Simulation summary

* low-cristobalite SiO2(101) with 4.9 single silanol groups per square nanometre, reaction Mo(CO)6 → Mo(CO)5* + CO (neutral ligand's displacement), 1.63 nm² simulation cell: ωB97M-V//r²SCAN+rVV10 (remark: not checked against measurements) surface reaction barrier from the adsorbed reactant, E_act 1.32 eV, transition-state energy relative to the separated reactants 0.75 eV, activation energy of the reverse reaction starting from the adsorbed products 0.64 eV, E_a,overall incl. desorption (largest energy increase from any state to a later one) 1.32 eV
* melt-quenched amorphous InGaZnO4 (quench rate 270 K/ps), defect-free quenched configuration #7: LAK ΔSCF on r²SCAN geometries (remark: such values missed their lab check; a learned potential made the glass) Δ[E_B(O 1s) − E_B(In 3d)] (mean binding energies, relative to crystalline In2O3) 0.04 eV, change in the site-averaged binding-energy spacing ΔE_B(O 1s − Ga 2p) on going from crystalline β-Ga2O3 to the sample -0.22 eV, Δ[E_B(O 1s) − E_B(Zn 2p)] (mean binding energies, relative to crystalline ZnO) -0.32 eV
* uncovered Ru(0001) surface, etch step HF(g) → F (on 3 Ru) + H (on 3 Ru) (HF breaking its H-F bond), in-plane supercell area: 1.01 nm2: r²SCAN+rVV10 zero-point energy contribution to the activation energy from the adsorbed state -0.16 eV, zero-point correction to the apparent activation barrier, measured from the separated reactants -0.13 eV, zero-point energy contribution to the adsorption energy prior to reaction 0.03 eV, ΔZPE of reaction (separated reactants → product) -0.05 eV
* Ru segregated at the fcc Cu Σ5 (310)[001] symmetric tilt GB, dopant on Cu site, 2.47 dopant atoms/nm²: DFT (r2SCAN) minimum Ru–Cu separation 2.62 Å, Bader partial charge on the Ru solute -0.04 e, grain boundary expansion relative to the clean boundary, measured along the boundary normal 0.02 Å
* the transition state of the gas-phase ligand exchange Ir(EtCp)(chd) + AlH3 → IrH(chd) + AlH2(EtCp), singlet path, step 1 of 2; chd: 1,3-cyclohexadiene: ωB97X-D3(BJ) separation of the aluminum and carbon atoms between which the reaction forms a bond 2.25 Å, aluminum-carbon bond order from Mayer analysis for the bond that the reaction forms 0.44
* Ru(EtCp)2 adsorbed on Si0.5Ge0.5(100)-(2×1), with one H on each dimer atom, associative (non-dissociative) adsorption at 0.82 nm⁻²: ωB97M-V//r²SCAN+rVV10 (remark: not checked against measurements; one random arrangement of the alloy) E_slab+ads − E_slab − E_ads,free -0.79 eV
* gaseous GaEtCl2, name: dichloro(ethyl)gallium: ωB97M-V//ωB97X-D3(BJ) vertical IP 10.61 eV
* c-Si, S–Ge complex (S_Si–Ge_Si), charge 0, atom: S with 3 Si at 2.36 to 2.39 Å and 1 Ge at 2.77 Å, part of the defect: HSE06 ΔSCF on r²SCAN geometries (remark: such values missed their lab check, which had only other elements; one k-point can split like atoms by about 0.3 eV; less sure, as charge may have moved towards the hole) S 2p core-level shift with respect to S_Si in the 0 charge state -0.08 eV
* Ir (space group Fm-3m, No. 225), S interstitial at the 60° 1/2⟨110⟩ dislocation, Burgers vector b = 1/2⟨110⟩, ξ = ⟨110⟩, glide on (111), linear defect density of 1 per 8.1 Å: r²SCAN on PBEsol geometries (remark: this method missed its lab check in other metals) E_b to the dislocation, positive if attractive 3.77 eV
* amorphous HfO2 surface bearing 6.7 OH groups per nm², reaction SiMe3(OMe) → SiMe3* + OMe* (with further changes of bonds; SiMe3(OMe) = methoxytrimethylsilane), 1.19 nm² periodic slab, gas held at 10 Pa: transition-state theory on rev-vdW-DF2//r²SCAN+rVV10 (remark: this method missed its lab check on sticking probabilities; a lower path may exist; one patch of a glass that a learned potential made; with estimated vibrations) log10 k_fwd (k_fwd in s⁻¹, adsorbed reactant) at 250 °C -1.5
* gas-phase ion-pair process e⁻ + HfCl3(OH) → HfCl3⁺ + OH⁻ + e⁻: PBE0-D3(BJ)//ωB97X-D3(BJ) (remark: not checked against measurements) thermodynamic threshold energy at 0 K 11.80 eV
* w-AlN, Si dopant on an Al site (Si_Al), most stable geometry for each charge state: hybrid DFT (HSE06) (remark: not checked against measurements) formation energy change ΔE_form at the VBM for defect charge +1 and a -1.5% hydrostatic change in cell volume -67 meV, formation energy change ΔE_form at the VBM for defect charge +1 and a +1.5% hydrostatic change in cell volume 66 meV, formation energy at -2% (001) biaxial strain relative to the unstrained crystal, charge state +1, Fermi level at the valence band maximum -325 meV, formation energy at +2% (001) biaxial strain relative to the unstrained crystal, charge state +1, Fermi level at the valence band maximum 332 meV, strain-induced shift in formation energy for the lowest-energy defect orientation, uniaxial stress along [100], -1% strain, q = +1, E_F = E_VBM -62 meV, strain-induced shift in formation energy for the lowest-energy defect orientation, uniaxial stress along [100], +1% strain, q = +1, E_F = E_VBM 62 meV
* HNEt2 adsorbed on fluorinated α-Al2O3(0001), with 15.3 bridging F per nm², coverage 0.73 per nm², intact: r²SCAN+rVV10 (remark: not checked against measurements) E_slab+ads − E_slab − E_ads,free -0.41 eV
* 4H-SiC(0001), with one H on each top Si atom, after adsorbing 6.1 HF per nm², removal of one surface atom as SiF4(g), in-plane supercell area: 0.98 nm2: HSE06//r²SCAN+rVV10 (remark: not checked against measurements; a rebuilt layer, which a real surface needn't reach; an upper bound; on the hexagonally stacked one of this polytype's two terraces) energy of removal at the most favourable site found, using surface ligands where any are needed 3.00 eV
* adsorbed AlCl2 on Co(0001): optB88-vdW//rev-vdW-DF2 (remark: the same calculation in rev-vdW-DF2 missed its lab check; some starts fell apart, so it may be short-lived) E_f [reference phases: Al(s), HCl(g), H2(g)] -3.70 eV
* loss of one H atom from adsorbed CCHO to the Mo(321) surface, leaving CCO* and H*: rev-vdW-DF2 (remark: this method missed its lab check) activation energy (E_a) relative to the adsorbed reactant state 0.84 eV